Relaxed structures from a DFT study of Al on In's site at the In core of the 90° Shockley partial in InP (F-43m)

They can include metastable forms and reference structures, such as a clean host or a free molecule. Learned potentials proposed many of the starting structures, and made any amorphous part.

The defect in the dipole's cell (AlIn287P288), relaxed in r2SCAN:
576
Lattice="20.4103 -20.5032 0.021 22.9027 20.5032 -0.0398 0 0 16.707" pbc="T T T"
P 11.418 -10.665 0.021
P 21.138 -7.261 0.002
P 28.303 -7.269 0.001
In 8.951 -6.363 0.014
In 23.547 -6.399 0
In 30.703 -6.438 0.024
P 30.781 -3.87 0.01
P 37.691 -3.932 -0.001
P 8.847 -3.81 0.013
P 23.696 -3.838 -0.004
In 3.963 -2.977 0.005
In 18.934 -2.983 -0.003
P 19.364 -0.45 -0.008
In 1.108 0.429 0
In 8.219 0.412 0.039
P 36.877 2.937 -0.008
P 15.004 2.997 0.002
P 22.074 2.991 -0.009
In 17.364 3.882 -0.001
In 24.49 3.866 -0.013
P 17.433 6.426 0.007
P 24.601 6.421 -0.006
P 31.884 6.362 0.039
In 19.825 7.271 -0.003
In 27.021 7.268 0
In 34.308 7.255 -0.007
P 12.65 9.78 -0.013
P 19.838 9.824 0.004
P 27.054 9.828 -0.006
In 15.041 10.62 0.033
In 22.233 10.69 -0.009
In 29.473 10.688 0.007
P 22.181 13.248 -0.015
P 29.44 13.25 -0.016
In 17.39 14.022 -0.003
In 24.586 14.105 -0.022
In 19.637 17.493 -0.032
P 3.532 -0.44 0.063
In 31.867 3.782 0.113
P 15.005 13.17 0.088
Al 14.709 0.652 0.217
In 33.183 -3.091 0.289
P 33.931 -0.618 0.902
In 12.238 0.591 1.334
P 36.003 -0.63 1.742
P 12.749 -3.713 1.918
In 12.674 -6.29 2.026
In 15.261 -2.888 2.033
P 30.05 -0.501 2.007
P 15.859 -0.37 2.029
In 25.387 0.446 1.992
In 40.846 0.45 2.038
P 11.436 2.99 1.999
In 6.758 3.893 2.03
In 9.067 7.274 2.028
In 23.224 17.512 2.048
P 22.839 20.059 2.044
P 17.623 -17.505 2.088
In 20.035 -16.645 2.093
P 19.911 -14.09 2.092
P 27.083 -14.062 2.065
In 15.031 -13.262 2.097
In 22.32 -13.24 2.09
P 15.037 -10.682 2.092
P 22.285 -10.683 2.088
P 29.449 -10.686 2.077
In 31.859 -9.909 2.089
In 10.216 -9.757 2.115
In 17.463 -9.817 2.095
In 24.685 -9.823 2.088
P 31.845 -7.369 2.093
P 24.72 -7.267 2.087
P 10.233 -7.172 2.101
P 17.517 -7.249 2.098
In 19.945 -6.402 2.092
In 27.121 -6.425 2.086
P 27.227 -3.866 2.077
P 5.222 -3.813 2.105
P 20.101 -3.842 2.098
In 36.513 -3.144 2.102
In 22.525 -2.967 2.08
In 29.623 -3.043 2.095
In 7.647 -2.912 2.141
P 22.946 -0.426 2.058
In 4.788 0.431 2.125
In 18.265 0.43 2.099
P 4.392 2.977 2.068
P 18.511 2.985 2.085
P 25.711 2.993 2.063
In 35.545 3.723 2.08
In 28.165 3.826 2.073
In 13.782 3.914 2.051
In 20.902 3.856 2.084
P 35.508 6.321 2.068
P 21.006 6.412 2.087
P 28.245 6.393 2.082
P 13.849 6.451 2.075
In 30.678 7.243 2.132
In 16.246 7.257 2.096
In 23.406 7.282 2.084
P 16.245 9.803 2.116
P 23.437 9.841 2.082
P 30.707 9.824 2.095
In 18.635 10.659 2.094
In 25.848 10.7 2.081
P 18.585 13.212 2.094
P 25.812 13.261 2.071
In 20.97 14.085 2.076
In 28.229 14.13 2.076
P 20.836 16.642 2.057
In 34.224 -6.545 2.223
P 7.242 -0.374 2.244
P 33.034 2.884 2.251
P 34.165 -4.005 2.41
In 32.352 0.415 2.652
P 12.317 -0.404 3.796
In 28.83 0.427 4.039
In 37.083 0.428 3.992
P 13.861 -7.174 4.148
In 11.655 -2.863 4.08
P 26.445 -0.44 4.131
P 39.562 -0.437 4.055
In 1.135 0.436 4.148
P 14.93 2.976 4.129
P 36.849 2.971 4.149
P 7.883 3.102 4.137
In 39.289 3.842 4.129
In 10.281 3.919 4.09
P 10.261 6.465 4.113
P 24.437 16.65 4.141
In 19.637 17.526 4.133
P 21.227 -17.516 4.18
In 23.629 -16.66 4.181
P 16.276 -14.101 4.179
P 23.506 -14.106 4.178
In 25.902 -13.253 4.171
In 18.697 -13.241 4.179
P 11.423 -10.675 4.193
P 18.675 -10.68 4.177
P 25.853 -10.7 4.174
In 28.251 -9.877 4.169
In 13.836 -9.759 4.17
In 21.091 -9.829 4.176
P 21.139 -7.27 4.176
P 28.248 -7.334 4.175
In 30.661 -6.6 4.188
In 23.545 -6.403 4.173
In 16.306 -6.338 4.171
In 9.033 -6.229 4.192
P 30.641 -4.074 4.167
P 37.702 -3.906 4.204
P 16.419 -3.766 4.169
P 23.686 -3.846 4.168
P 9.072 -3.624 4.196
In 3.938 -2.987 4.183
In 18.896 -2.961 4.176
In 26.092 -2.987 4.163
P 3.539 -0.445 4.17
P 19.348 -0.429 4.227
In 14.697 0.408 4.178
In 21.782 0.439 4.171
P 29.358 2.947 4.184
P 22.088 2.989 4.166
In 17.316 3.832 4.166
In 24.505 3.858 4.155
P 17.411 6.391 4.183
P 24.617 6.42 4.165
P 31.881 6.354 4.243
In 34.311 7.241 4.163
In 12.658 7.27 4.162
In 19.805 7.251 4.175
In 27.036 7.283 4.166
P 12.644 9.813 4.172
P 19.829 9.806 4.178
P 27.082 9.852 4.164
In 15.049 10.608 4.212
In 22.224 10.678 4.171
In 29.503 10.737 4.174
P 22.175 13.236 4.164
P 29.511 13.318 4.158
In 17.393 14.041 4.188
In 24.577 14.095 4.157
In 31.851 3.774 4.333
P 15.026 13.148 4.265
In 8.363 0.583 4.374
In 32.926 -3.128 4.489
P 32.252 -0.638 5.129
In 10.858 0.582 5.622
P 30.173 -0.635 5.95
P 36.121 -0.503 6.137
In 40.818 0.435 6.146
P 17.522 -7.236 6.249
In 29.584 -3.131 6.241
In 25.353 0.46 6.246
P 11.436 3.03 6.168
In 13.823 3.854 6.23
In 28.129 3.856 6.245
P 13.837 6.41 6.241
In 9.072 7.264 6.214
P 25.803 13.244 6.243
In 20.972 14.095 6.248
In 28.218 14.108 6.239
P 20.833 16.654 6.225
In 23.221 17.524 6.226
P 22.848 20.075 6.191
P 17.599 -17.515 6.261
In 20.019 -16.657 6.266
P 19.901 -14.099 6.27
P 27.084 -14.069 6.272
In 15.073 -13.217 6.267
In 22.312 -13.249 6.268
P 22.276 -10.69 6.268
P 29.452 -10.69 6.258
P 15.053 -10.65 6.255
In 31.856 -9.889 6.287
In 10.218 -9.762 6.28
In 17.477 -9.799 6.26
In 24.676 -9.83 6.26
P 24.706 -7.276 6.265
P 31.846 -7.347 6.299
P 10.232 -7.176 6.276
In 27.109 -6.454 6.266
In 19.951 -6.398 6.261
In 12.671 -6.292 6.26
P 27.19 -3.899 6.263
P 5.202 -3.843 6.261
P 20.101 -3.843 6.255
P 12.741 -3.709 6.263
In 36.505 -3.051 6.276
In 22.525 -2.974 6.257
In 7.615 -2.919 6.259
In 15.245 -2.903 6.298
P 6.993 -0.433 6.309
P 22.945 -0.435 6.26
In 4.625 0.425 6.294
In 18.119 0.436 6.309
P 4.384 2.983 6.255
P 18.488 2.98 6.258
P 25.69 3.004 6.255
In 20.893 3.842 6.251
In 35.638 3.847 6.279
In 6.762 3.884 6.251
P 21.003 6.402 6.26
P 28.234 6.416 6.263
P 35.557 6.407 6.254
In 16.23 7.243 6.272
In 23.405 7.268 6.252
In 30.665 7.269 6.307
P 16.242 9.793 6.298
P 23.435 9.828 6.256
P 30.702 9.842 6.27
In 18.634 10.647 6.266
In 25.846 10.685 6.252
P 18.593 13.199 6.267
In 34.236 -6.535 6.368
P 15.66 -0.368 6.402
P 33.219 2.94 6.432
P 34.19 -3.99 6.486
In 33.842 0.463 6.823
P 10.582 -0.434 8.01
In 29.124 0.434 8.193
In 37.359 0.404 8.17
In 25.897 -13.204 8.344
P 25.874 -10.654 8.349
In 28.28 -9.828 8.344
P 13.893 -7.225 8.325
P 16.479 -3.83 8.348
In 26.098 -2.961 8.344
In 11.27 -2.9 8.255
P 39.745 -0.453 8.279
P 19.359 -0.448 8.349
P 26.636 -0.432 8.262
In 21.763 0.443 8.332
P 36.878 2.938 8.346
P 7.934 2.98 8.32
P 22.074 2.991 8.345
P 29.391 2.976 8.312
P 15.007 3.105 8.341
In 10.296 3.886 8.268
In 24.49 3.866 8.342
In 39.292 3.856 8.324
P 10.257 6.434 8.299
P 24.601 6.421 8.348
In 12.657 7.242 8.329
In 34.307 7.255 8.346
P 12.649 9.785 8.341
P 27.055 9.828 8.348
In 22.238 10.695 8.344
P 29.441 13.25 8.338
P 22.183 13.252 8.338
In 24.588 14.107 8.332
P 24.454 16.663 8.314
In 19.638 17.494 8.322
P 21.218 -17.519 8.355
In 23.617 -16.658 8.358
P 16.28 -14.087 8.36
P 23.512 -14.098 8.355
In 18.699 -13.227 8.359
P 11.417 -10.665 8.375
P 18.67 -10.664 8.356
In 13.843 -9.794 8.351
In 21.088 -9.818 8.355
P 21.133 -7.257 8.356
P 28.304 -7.272 8.354
In 8.952 -6.363 8.367
In 16.332 -6.385 8.35
In 23.544 -6.397 8.354
In 30.705 -6.442 8.378
P 30.782 -3.874 8.364
P 37.692 -3.931 8.353
P 8.852 -3.809 8.365
P 23.69 -3.835 8.351
In 3.964 -2.977 8.357
In 18.926 -2.981 8.352
P 3.531 -0.439 8.415
In 1.107 0.429 8.354
In 8.192 0.405 8.379
In 17.38 3.902 8.351
P 17.444 6.445 8.36
P 31.884 6.361 8.392
In 19.834 7.283 8.35
In 27.021 7.268 8.354
P 19.843 9.834 8.358
In 15.042 10.622 8.386
In 29.474 10.688 8.36
P 15.006 13.172 8.442
In 17.391 14.024 8.35
In 31.866 3.782 8.466
In 33.184 -3.092 8.642
In 14.553 0.592 8.552
P 33.931 -0.619 9.255
In 12.06 0.589 9.806
P 36.004 -0.63 10.096
P 12.752 -3.717 10.278
In 25.381 0.446 10.348
P 17.624 -17.504 10.442
In 20.036 -16.644 10.446
P 19.911 -14.089 10.443
P 27.084 -14.062 10.418
In 22.32 -13.24 10.442
P 15.036 -10.681 10.445
P 22.285 -10.682 10.44
P 29.45 -10.686 10.43
In 31.862 -9.913 10.448
In 17.461 -9.81 10.45
In 24.686 -9.823 10.44
P 31.846 -7.372 10.449
P 24.72 -7.266 10.438
In 19.94 -6.398 10.448
In 27.121 -6.426 10.438
In 12.672 -6.294 10.381
P 27.226 -3.867 10.429
In 22.519 -2.965 10.436
In 29.623 -3.044 10.447
In 15.275 -2.919 10.418
P 30.05 -0.502 10.359
P 22.937 -0.424 10.418
In 40.848 0.45 10.393
P 4.391 2.977 10.421
P 11.426 3.031 10.362
P 18.509 2.984 10.439
P 25.709 2.993 10.418
In 35.545 3.723 10.433
In 28.163 3.825 10.427
In 6.757 3.894 10.382
In 13.786 3.935 10.404
In 20.901 3.855 10.439
P 35.508 6.321 10.422
P 21.007 6.412 10.44
P 28.244 6.393 10.436
P 13.842 6.469 10.438
In 9.068 7.274 10.381
In 16.246 7.26 10.448
In 23.406 7.282 10.439
P 23.438 9.841 10.436
P 30.707 9.823 10.449
In 18.635 10.661 10.447
In 25.848 10.7 10.435
P 18.585 13.214 10.448
P 25.812 13.261 10.425
In 20.971 14.086 10.43
In 28.228 14.13 10.429
P 20.837 16.643 10.411
In 23.224 17.513 10.402
P 22.841 20.059 10.399
In 15.031 -13.261 10.45
In 10.216 -9.759 10.469
P 10.231 -7.174 10.455
P 17.51 -7.241 10.459
P 5.222 -3.814 10.458
P 20.092 -3.837 10.455
In 36.513 -3.144 10.456
In 7.646 -2.913 10.491
P 15.9 -0.432 10.5
In 4.783 0.431 10.479
In 18.274 0.428 10.467
In 30.677 7.242 10.485
P 16.246 9.806 10.47
In 34.225 -6.545 10.577
P 7.237 -0.376 10.595
P 33.034 2.884 10.604
P 34.166 -4.006 10.764
In 32.352 0.415 11.004
P 12.325 -0.425 12.198
In 37.084 0.428 12.345
In 11.644 -2.887 12.44
P 39.562 -0.438 12.409
In 28.83 0.427 12.391
P 21.228 -17.517 12.533
In 23.63 -16.661 12.535
P 16.276 -14.102 12.532
P 23.506 -14.106 12.531
In 25.902 -13.253 12.524
In 18.697 -13.242 12.531
P 11.422 -10.676 12.547
P 18.675 -10.681 12.53
P 25.853 -10.701 12.527
In 28.251 -9.878 12.522
In 13.835 -9.762 12.524
In 21.091 -9.829 12.529
P 21.139 -7.27 12.528
P 28.248 -7.335 12.528
P 13.861 -7.177 12.503
In 30.661 -6.6 12.542
In 23.545 -6.403 12.525
In 16.305 -6.342 12.546
In 9.03 -6.233 12.546
P 30.641 -4.074 12.52
P 23.686 -3.847 12.52
In 3.938 -2.987 12.536
In 18.891 -2.958 12.538
In 26.091 -2.988 12.515
P 3.543 -0.444 12.529
P 26.445 -0.441 12.483
In 1.138 0.435 12.504
In 21.778 0.438 12.539
P 29.358 2.946 12.537
P 14.927 2.973 12.48
P 22.086 2.988 12.522
P 36.849 2.971 12.502
P 7.875 3.103 12.492
In 17.315 3.832 12.519
In 39.289 3.842 12.483
In 10.268 3.932 12.461
In 24.504 3.857 12.51
P 17.409 6.39 12.535
P 24.616 6.42 12.52
P 10.258 6.474 12.473
In 19.803 7.25 12.527
In 34.311 7.24 12.517
In 12.66 7.263 12.536
In 27.035 7.282 12.52
P 12.645 9.808 12.535
P 19.828 9.806 12.531
P 27.08 9.851 12.518
In 22.223 10.678 12.525
In 29.502 10.735 12.528
P 22.174 13.235 12.517
P 29.509 13.316 12.511
In 17.392 14.04 12.543
In 24.577 14.095 12.511
P 24.437 16.65 12.494
In 19.637 17.526 12.487
P 37.702 -3.906 12.558
P 16.417 -3.772 12.566
P 9.064 -3.628 12.551
P 19.342 -0.426 12.606
In 14.707 0.408 12.586
P 31.881 6.353 12.597
In 15.049 10.607 12.567
P 15.026 13.147 12.619
In 8.358 0.584 12.724
In 31.851 3.774 12.686
In 32.926 -3.128 12.843
P 32.252 -0.638 13.481
In 10.841 0.572 13.989
P 30.174 -0.635 14.303
P 36.121 -0.503 14.49
In 40.818 0.434 14.499
P 11.424 3.023 14.526
P 22.848 20.074 14.545
P 17.599 -17.516 14.614
In 20.019 -16.659 14.619
P 19.901 -14.1 14.622
P 27.082 -14.068 14.627
In 22.311 -13.25 14.62
In 15.073 -13.219 14.621
P 15.053 -10.652 14.608
P 22.276 -10.691 14.62
P 29.45 -10.686 14.614
In 31.854 -9.887 14.643
In 10.218 -9.763 14.634
In 17.479 -9.807 14.616
In 24.676 -9.831 14.612
P 24.706 -7.277 14.616
P 10.231 -7.177 14.631
P 17.529 -7.246 14.61
In 27.109 -6.454 14.618
In 19.954 -6.401 14.615
In 12.672 -6.297 14.616
P 27.191 -3.899 14.615
P 5.201 -3.842 14.615
P 20.106 -3.846 14.609
P 12.738 -3.715 14.623
In 29.584 -3.13 14.593
In 36.505 -3.051 14.63
In 22.529 -2.976 14.611
In 7.612 -2.916 14.617
P 22.954 -0.438 14.616
In 25.36 0.46 14.6
P 4.383 2.982 14.61
P 18.483 2.978 14.613
P 25.692 3.004 14.608
In 13.821 3.81 14.597
In 20.889 3.84 14.606
In 35.638 3.846 14.632
In 6.759 3.884 14.61
In 28.131 3.856 14.598
P 13.841 6.375 14.608
P 20.999 6.4 14.613
P 28.234 6.415 14.616
P 35.557 6.406 14.607
In 16.226 7.235 14.626
In 9.067 7.269 14.574
In 23.403 7.267 14.606
P 23.433 9.827 14.61
P 30.702 9.842 14.623
In 18.632 10.642 14.62
In 25.845 10.684 14.606
P 18.592 13.195 14.621
P 25.803 13.244 14.597
In 20.97 14.092 14.602
In 28.217 14.108 14.593
P 20.832 16.652 14.579
In 23.221 17.523 14.58
P 31.845 -7.345 14.654
In 34.235 -6.535 14.722
In 15.23 -2.877 14.683
P 7.006 -0.426 14.676
In 4.634 0.424 14.653
In 18.09 0.437 14.682
In 30.665 7.269 14.66
P 16.24 9.785 14.653
P 34.189 -3.99 14.84
P 33.219 2.94 14.785
P 15.597 -0.319 14.876
In 33.842 0.463 15.176
P 10.608 -0.43 16.367
In 29.129 0.434 16.546
In 37.359 0.404 16.523
In 11.261 -2.899 16.605
P 39.744 -0.453 16.633
P 26.643 -0.433 16.615
In 10.304 3.885 16.635
P 21.217 -17.519 16.709
In 23.616 -16.658 16.713
P 16.279 -14.089 16.714
P 23.51 -14.098 16.709
In 18.7 -13.233 16.713
In 25.895 -13.204 16.699
P 18.673 -10.671 16.711
P 25.872 -10.654 16.703
In 13.844 -9.796 16.704
In 21.09 -9.822 16.709
In 28.277 -9.825 16.699
P 13.895 -7.227 16.68
In 16.333 -6.387 16.704
P 16.487 -3.832 16.702
In 26.102 -2.962 16.697
In 21.767 0.443 16.682
P 7.939 2.984 16.676
P 29.393 2.976 16.665
In 39.292 3.855 16.677
P 10.256 6.434 16.654
In 12.657 7.237 16.682
P 24.453 16.661 16.668
